We ran HSE06 (partly with r2SCAN force constants) + T-matrix and Boltzmann transport on tungsten at the indium position in ZnInGaO$_{4}$ (space group R3m) (ordered model, q = +2, 1 unpaired electron(s), no phonon–free-carrier scattering, 1×10²⁰ cm⁻³ defects, direction-averaged) (remark: the same calculation in r2SCAN missed its lab check on dopants that give free carriers; the defect's scattering is probably a little low; leaves out scattering by the defect's spin or reorientation; the change in the bonds probably reaches beyond the atoms calculated; the real, disordered material conducts heat much less well) and found that its lattice contribution to the thermal conductivity at 200 K is 30.1 W m⁻¹ K⁻¹, its lattice contribution to the thermal conductivity at 400 K is 14.1 W m⁻¹ K⁻¹ and its lattice contribution to the thermal conductivity at 600 K is 9.35 W m⁻¹ K⁻¹.

We ran LAK on r2SCAN geometries on a Ga atom (bonded to 4 O; 3.67 Å from the defect) at an O vacancy (charge +2; the missing O was bonded to 2 In and 1 Ga; nearest metals In at 2.2 Å, In at 2.3 Å, Ga at 2.8 Å, Ga at 3.3 Å and Ga at 3.5 Å) in amorphous In-Ga-O with In:Ga = 1:2 (remark: such values missed their lab check; a learned potential made the glass; includes a lasting rearrangement of the glass) and found that its ⁷¹Ga NMR quadrupolar coupling parameter C_Q is 29.4 MHz.

We ran r2SCAN + one-dimensional multiphonon theory with HSE06 coupling on tin at the silicon position adjacent to germanium at the silicon position in quartz (SiO$_{2}$) (space group P3$_{2}$21) (overall spin moment 0 μB when the defect charge is 0, 1 μB when it is -1) (remark: the same atoms are lower as another defect; one vibration describes it poorly; near or past the s-wave limit, so it only shows fast capture; such values missed their lab check badly, and real capture can be far faster) and found that its direct non-radiative multiphonon capture cross-section for electrons at room temperature, defect initially in charge state 0 is 4.4e-13 cm².

When randomly distributed substitutional Ru on Al sites in Ru$_{2}$Al$_{3}$ (space group I4/mmm) (12.0 per 100 lattice sites, i.e. 20% of the Al sublattice, ferromagnetic initialization) is calculated with PBEsol (remark: a cell changed shape, which a film might not allow), the N(E$_{F}$) is 0.52 states/(eV atom).

We ran LAK with a full core hole on r2SCAN geometries on an O atom (neighbours Zn at 1.96 Å (which has 4 O), Zn at 1.98 Å (4 O), Zn at 2.03 Å (4 O), In at 2.20 Å (5 O); 2.44 Å from the defect) at an O vacancy (charge 0; the missing O was bonded to 2 In and 2 Zn; nearest metals In at 1.6 Å, In at 1.9 Å, Zn at 2.3 Å, Zn at 2.7 Å and Zn at 2.9 Å) in amorphous phase of In-Ga-Zn-O with 5:1:6 cation stoichiometry (broadening of 1 eV, energy axis shifted so the ZnO peak matches experiment) (remark: not checked against measurements; a learned potential made the glass) and found that its O K-edge peak absorption cross section (single peak) is 1.26 Mb.

When an interstitial Sc impurity in carbon-doped silicon oxide (SiCOH) with 2 CH3 per 3 Si (charge state 0, ground-state site in each structural model, averaged over models) is calculated with r2SCAN (remark: this method missed its lab check; the glass is a bond-switching model), the nearest-neighbor distance of Sc is 2.01 angstrom.

When the second activated complex formed as F⁻ breaks the Si–O bond of Si(OH)$_{2}$F-OSiH$_{3}$ (a cluster mimicking SiO$_{2}$) in aqueous solution (2 further explicit waters, etchant at 1 mol/L, associative path; at this point: Si-O breaks) is calculated with B3LYP-D4/C-PCM, the Si(central)–O(leaving) bond length is 2.539 angstrom and the magnitude of the imaginary wavenumber is 130 cm-1.

When a normal Si–Si bond plus 2 extra F atoms near the interface of SiO$_{2}$ with Si$_{0.75}$Ge$_{0.25}$(001) pseudomorphically strained to Si (1.6 angstroms inside the Si$_{0.75}$Ge$_{0.25}$ from interface 1) is calculated with r2SCAN (remark: one site in one model; its depth differs with its charge; not checked against measurements), the E$_{b}$ relative to 2 free F atoms (positive if bound), at fixed charge q = 0 is 9.74 eV, the E$_{b}$(2 F), free-atom reference, positive if bound, E$_{F}$ at E$_{V}$(Si$_{0.75}$Ge$_{0.25}$) is 9.74 eV, the binding energy relative to 2 free F atoms (positive if bound), Fermi level at mid-gap of Si$_{0.75}$Ge$_{0.25}$ is 9.74 eV and the binding energy relative to 2 free F atoms (positive if bound), Fermi level at the CBM of Si$_{0.75}$Ge$_{0.25}$ is 9.74 eV.

When vacancy-mediated tin diffusion in Mo$_{2}$C (space group Pbcn) (substituting for Mo, with an Mo vacancy partner, cell setting a < c < b) is calculated with RPBE on r2SCAN geometries (remark: not checked against measurements; the host rearranges differently round the pair and the lone vacancy), the solute–vacancy binding energy (positive = attractive) is 1.48 eV.

When the band of the rock of CH3 bonded to Si (mixed with the antisymmetric Si-C stretch of CH3 bonded to Si; the 3rd highest in wavenumber of 3 such; one mode per cell) at the reacting site before the step O-SiMe3* + ZnEt2 → O-ZnEt* + SiMe3Et (earlier: SiMe3(NMe2) binds at O-H and loses NMe2 as HNMe2) on surface-hydroxylated α-Al$_{2}$O$_{3}$(0001) with bridge-bonded OH at an areal density of 15.3 nm⁻² (supercell cross-section 1.4 nm²) is calculated with rev-vdW-DF2 (remark: not checked against measurements), the absolute IR intensity A per cell (E-field perpendicular to the surface) is 0.1 km/mol.

When cadmium at the aluminum position in wurtzite AlN (space group P6$_{3}$mc) (charge 0, spin 1/2, about C3v symmetry, nucleus: N with 3 Al at 1.83 to 1.87 Å and 1 Cd at 2.12 Å, 3.49 Å from the atom with the most spin, mean of 3 alike) is calculated with PBEsol on HSE06 geometries, the ¹⁴N Fermi contact hyperfine constant is 0.84 MHz, the ¹⁴N anisotropic hyperfine constant b (A∥ = a + 2b) is 3.13 MHz, the ¹⁴N nuclear quadrupole coupling constant is 1.20 MHz and the net spin within the atom's Voronoi cell is 0.063 electrons.

When the elementary step CH$_{2}$CHCH$_{2}$* → CH$_{2}$CHCH* + H* at the N/Ti-terminated (100) surface of TiN is calculated with RPBE//rev-vdW-DF2 (remark: not checked against measurements), the ΔE$_{rxn}$ (species adsorbed separately) is 1.57 eV.

When Si-O bond breaking in SiH(CH$_{3}$)$_{2}$-OSiH$_{3}$ by water attack in aqueous solution, as a cluster model of a silylated oxide or low-k film (in neat water with 3 additional explicit waters, direct route without adduct formation) is calculated with ωB97M-V/C-PCM//B3LYP-D4 (remark: this method missed its lab check), the Gibbs energy change ΔG for forming the prereaction complex from the separated reactants at 25 °C is 33.2 kJ mol⁻¹, the Gibbs energy at 25 °C of the activated complex (forming Si···O, breaking Si···O, transfer of 4 H) minus that of the isolated reactants is 128.1 kJ mol⁻¹ and the Gibbs free energy of the product complex relative to the separated reactants at 25 °C is 31.7 kJ mol⁻¹.

We ran r2SCAN on r2SCAN+rVV10 geometries on 2H-MoTe$_{2}$ (space group P63/mmc) doped with 1.6×10²¹ cm⁻³ rhenium occupying 12.5% of the molybdenum sites (3D bulk layered phase, charge-neutral ordered dopants, undoped r2SCAN+rVV10 cell, mm2 dopant site, no spin-orbit) (remark: not checked against measurements; another form is close in energy, and other methods may prefer it) and found that its calculated average position of the spin-majority impurity-derived gap band with respect to the valence band top is 0.51 eV, its calculated E$_{bottom}$(in-gap impurity band, majority spin) − E$_{V}$ is 0.24 eV, its calculated majority-spin in-gap impurity band maximum above the valence band edge is 0.63 eV, its occupancy of the majority-spin in-gap impurity band is 98 %, its projection of the spin-up (majority) in-gap impurity band onto the Re atom is 29 % and its projection of the spin-up (majority) in-gap impurity band onto the atoms adjacent to Re is 14 %.

We ran PBEsol on r2SCAN geometries on vacancy-mediated vanadium diffusion in Ti$_{3}$SiC$_{2}$ (space group P6$_{3}$/mmc) (substituting for Si, as a complex with a vacant Si site) (remark: not checked against measurements; activation energies built on it missed their lab check) and found that its E$_{m}$ in the (001) plane is 0.90 eV and its highest saddle-point energy for solute jumps, relative to the most stable solute–vacancy pair is 0.90 eV.

When amorphous Ni$_{50}$Ta$_{50}$ with one Ni atom replaced by Li (average over sites) is calculated with RPBE on r2SCAN geometries (remark: not checked against measurements; a learned potential made the glass; some hops end in hardly any well; only 2 sites gave a value; sites were chosen for an easy hop of the host's atom), the ΔE‡ for the hop into a neighboring Ni vacancy is 1.02 eV.

We ran rev-vdW-DF2 on the H$_{2}$* + Cl* → HCl* + H* step on the Hf/N-terminated (100) facet of HfN (remark: this method missed its lab check; freeing the products takes more than this barrier; the path's real top is probably higher; probably too high; only an estimate, as no saddle converged; a reactant or product has no intact minimum) and found that its E$_{act}$ vs. separately adsorbed reactants is 1.87 eV.

We ran r2SCAN molecular dynamics on the recoil ejection of F from the surface of fluorinated ($\bar{1}$11)-oriented surface of monoclinic-phase ZrO$_{2}$ with fluorine at 18.0 atoms per square nanometre (single trajectory, topmost F bonded to 1 surface Zr atom and given 7.175 eV of kinetic energy along the outward normal, 1.33 nm² supercell, T = 0 K) and found that its restoring force on F at 6.56 fs is 3.93 eV/Å, its restoring force on F at 14.32 fs is 3.04 eV/Å, its restoring force on F at 22.14 fs is 2.22 eV/Å, its restoring force on F at 33.57 fs is 1.37 eV/Å, its restoring force on F at 47.31 fs is 0.66 eV/Å and its restoring force on F at 62.81 fs is 0.24 eV/Å.

When an O vacancy with added N near the interface of monoclinic HfO2(001) on amorphous SiO2 (2.5 Å into the monoclinic HfO2 from interface 1) is calculated with HSE06 (remark: one site in one model; includes a wider rearrangement of the stack; this method missed its lab check), the (+5/+4) charge transition level above the VBM of monoclinic HfO$_{2}$ is 0.06 eV, the (+4/+3) charge transition level above the VBM of monoclinic HfO$_{2}$ is 0.87 eV and the (+3/+2) charge transition level above the VBM of monoclinic HfO$_{2}$ is 1.19 eV.

We ran transition-state theory with Eckart tunneling on ωB97M-V//ωB97X-D3(BJ) on the gas-phase ligand-exchange reaction RhF$_{6}$ + Zn(C$_{2}$H$_{5}$)$_{2}$ → Rh(C$_{2}$H$_{5}$)F$_{5}$ + Zn(C$_{2}$H$_{5}$)F (remark: not checked against measurements; in ωB97M-V at 300 °C it's limited by collisions, so only an upper bound; overstated, as the saddle lies below the reactants; the pair may be trapped as a complex; another path may be far faster) and found that its log10(k$_{∞}$/cm³ molecule⁻¹ s⁻¹) at 100 °C is -9.6, its log10(k$_{∞}$/cm³ molecule⁻¹ s⁻¹) at 200 °C is -9.6, its log10(k$_{∞}$/cm³ molecule⁻¹ s⁻¹) at 300 °C is -9.5 and its log10(k$_{∞}$/cm³ molecule⁻¹ s⁻¹) at 400 °C is -9.5.

When the reaction Ge-H* + GaMe3 → Ge-GaMe2* + CH4 (ligand exchange on a hydrogen-ended surface) on Ge(100)-(2×1), with one H on each dimer atom (1.28 nm² cell) is calculated with RPBE//r2SCAN+rVV10 (remark: not checked against measurements), the energy barrier measured from the adsorbed state is 0.90 eV, the apparent activation energy (TS relative to the separated reactants) is 1.26 eV, the E$_{b}$,rev referenced to the adsorbed products is 1.91 eV and the energetic span of the reaction path, desorption included (largest rise from any state to a later one) is 1.26 eV.

When Li on Ga's site next to a vacancy of O in beta-Ga2O3 (space group C2/m) (on the Ga site with 4 O neighbours at a mean 1.84 Å and the O site with 3 Ga neighbours at a mean 1.91 Å, net spin 1 μB at charge +1 and 0 μB at charge 0) is calculated with HSE06 (remark: the carrier changes its orbital on the way; the host also self-traps holes; from an extrapolated curve; such barriers missed their lab check, and real ones can be far lower), the height of the crossing point above the initial-state minimum in the configuration coordinate diagram, hole capture at q = 0 is 0.01 eV.

We ran r2SCAN+rVV10 on monoclinic HfO$_{2}$ of space group P21/c doped with La (12.5% of cation sites) and Si (6.25% of cation sites), compensated by vacancies on 3.12% of O sites (fully relaxed, single Hf$_{26}$La$_{4}$Si$_{2}$O$_{62}$ SQS) (remark: a more distorted form of the stress-free monoclinic phase is lower) and found that its ECN of O is 3.0 and its mean bond distance of O to its bonded neighbours is 2.080 angstrom.

When (0001)-oriented GaN with NH$_{2}$ (θ = 0.75) and NH$_{3}$ (θ = 0.25) preadsorbed on separate top Ga atoms, plus HCl adsorbed at an areal density of 1.0 × 10¹⁴ cm⁻² (1.05 nm^2 surface supercell) is calculated with r2SCAN+rVV10 (remark: a rebuilt layer, which a real surface needn't reach; the polar slab has an unscreened field), the average Bader charge, before surface modification, on surface N atoms that receive 1 added H is -1.67 e, the mean Bader charge of surface N bonded to 1 added H, after modification is -1.49 e, the initial mean bond distance to back-bonded Ga neighbors, intact bonds, for surface N that takes up 1 added H is 1.944 angstrom and the mean N–Ga back-bond length after modification, intact back bonds of surface N bonded to 1 added H is 1.947 angstrom.